Computed values

Crystal  Symmetry  Case  Theory  Remark  Result
silicon disulfide  I4/mcm, tetragonal  -  r2SCAN+D4  -  median of the optical transition energies 7.704 eV
C2N2Te  Cmce, orthorhombic  -  PBE0-1/3  -  calculated smallest valence-to-conduction band gap at the same k-point 5.703 eV
NaCuFeTeSe  P3m1, trigonal  -  DFT-PBEsol  -  magnetic moment per atom 0.73 Bohr magnetons per atom
2H-ScCuO2  P63/mmc  +0.75% uniaxial strain along [0001]  MACE-MPA-0 (machine-learned potential)  -  E_strain 0.623 meV/atom; σ (uniaxial, tension positive) 2.009 GPa
In2MnZr2S6  C2/m, monoclinic  -  HLE16  -  magnetic moment per atom 0.45 Bohr magnetons per atom
TaPt6Sn  P4/mmm  -  DFT-HSE06  -  lowest zone-center optical phonon frequency (negative if imaginary) 63.53 1/cm
ZrTaGeSn  P3m1, trigonal  -  DFT-PBEsol  -  DOS within ~0.4 eV of E_F 0.518 states/eV per atom
Fe5SbAs3  Imm2, orthorhombic  -  DFT-PBEsol  -  magnetic moment per atom 0.77 Bohr magnetons per atom
YNi2Cd  P63/mmc, hexagonal  -  PET-OMat-S (machine-learned potential)  -  incompressibility 95 GPa
Cs2AuSb  Cmcm  -  PBEsol+D3(BJ)  doubtful: it relaxed to a cell whose proportions differ from the given one's by over 8%  volume per atom 35.7 Å³ per atom
Ti3Re8Al  P3m1, trigonal  -  vdW-DF3-opt1  -  DOS within ~0.4 eV of E_F 0.822 states/eV per atom
Mn5Co  Amm2  -  DFT-PBEsol  -  DOS within ~0.2 eV of E_F 1.264 states/eV per atom